DFT results

Rh6Sn6SbS5 [P1], close pair by mBEEF (remark: doubtful: it includes the strain energy of another functional's geometry) → E_int of the pair (< 0 for attraction) -0.258 eV
Rb2I2Cl11F [Cm], distant dopant pair by r2SCAN meta-GGA (remark: doubtful: the cells may differ in a second way, such as a distortion that only some of them made, so their differences needn't come from the stated change) → E_int of the pair (< 0 for attraction) -0.092 eV
ZnIn5As5Sb [Fmm2], middle pair by BEEF-vdW (remark: doubtful: it includes the strain energy of another functional's geometry) → E_int of the pair (< 0 for attraction) -0.089 eV
Nb11ReAl4 [Cc], far pair by SOGGA11 (remark: doubtful: it includes the strain energy of another functional's geometry) → E_int of the pair (< 0 for attraction) -0.040 eV
HfZr5Al6 [Ima2], far pair by r²SCAN+SOC (remark: doubtful: it includes the strain energy of another functional's geometry) → E_int of the pair (< 0 for attraction) 0.002 eV
Mg4NiB15 [P1], distant dopant pair by HSE06 hybrid DFT (remark: doubtful: it includes the strain energy of another functional's geometry) → E_int of the pair (< 0 for attraction) -1.347 eV
Ag10FeCu5 [I4mm], distant dopant pair by DFT-LDA (remark: doubtful: it includes the strain energy of another functional's geometry) → E_int of the pair (< 0 for attraction) 0.240 eV
Mg25Sn2Te27 [Imm2], middle pair by MACE-MPA-0+D3(BJ) (machine-learned potential) → E_int of the pair (< 0 for attraction) -0.070 eV
Rb3K3Pd3SiC5 [P3], far pair by PET-OMat-S (machine-learned potential) → E_int of the pair (< 0 for attraction) -0.627 eV
NaCd7O8 [P4/mmm], distant dopant pair by HSE06 hybrid DFT (remark: doubtful: it includes the strain energy of another functional's geometry) → E_int of the pair (< 0 for attraction) 0.210 eV
SnPt11Al4 [P4/mmm], middle pair by HSE06 hybrid DFT (remark: doubtful: it includes the strain energy of another functional's geometry) → E_int of the pair (< 0 for attraction) 0.710 eV
Li18Th9As16Se2 [C2/m], middle pair by r²SCAN+D4 (remark: doubtful: it includes the strain energy of another functional's geometry) → E_int of the pair (< 0 for attraction) 0.096 eV
Sc10TaGe5 [C2/m], close pair by mBEEF (remark: doubtful: it includes the strain energy of another functional's geometry) → E_int of the pair (< 0 for attraction) -0.291 eV
W4Sn2TeS7Se4 [P1], middle pair by rVV10 (remark: doubtful: the reference from which the result counts may be unsound) → E_int of the pair (< 0 for attraction) 0.192 eV
Mg7PbGe4 [Imm2], middle pair by HSE06 hybrid DFT (remark: doubtful: it includes the strain energy of another functional's geometry) → E_int of the pair (< 0 for attraction) -0.588 eV
In4Al7GeP12 [P1], middle pair by r²SCANh (remark: doubtful: it includes the strain energy of another functional's geometry) → E_int of the pair (< 0 for attraction) -0.251 eV
Hg2Sb12Se7Te14 [P1], near configuration by SevenNet-0+D3(BJ) (machine-learned potential) → E_int of the pair (< 0 for attraction) 0.036 eV
Ta4Ir4Al7Pb [I4/mmm], middle pair by r²SCAN+SOC (remark: doubtful: it includes the strain energy of another functional's geometry) → E_int of the pair (< 0 for attraction) -0.149 eV
AlZn7S5Te3 [P1], near configuration by GGA-PBEsol (remark: doubtful: the reference from which the result counts may be unsound) → E_int of the pair (< 0 for attraction) -0.473 eV
Ta4SbS7 [P-3m1], distant dopant pair by MACE-MPA-0 (machine-learned potential) (remark: doubtful: it includes the strain energy of another functional's geometry) → E_int of the pair (< 0 for attraction) 0.020 eV
Ti8Nb2C7N [P1], near configuration by MACE-MPA-0 (machine-learned potential) → E_int of the pair (< 0 for attraction) -0.026 eV
As14In2Te19 [P1], middle pair by r²SCAN+D3(BJ) (remark: doubtful: it includes the strain energy of another functional's geometry) → E_int of the pair (< 0 for attraction) -0.095 eV
Mo6S7Br [R-3], distant dopant pair by GGA-PBEsol → E_int of the pair (< 0 for attraction) -0.059 eV
Ti17Sn [Pmmm], middle pair by HSE06 hybrid DFT (remark: doubtful: it includes the strain energy of another functional's geometry) → E_int of the pair (< 0 for attraction) 0.016 eV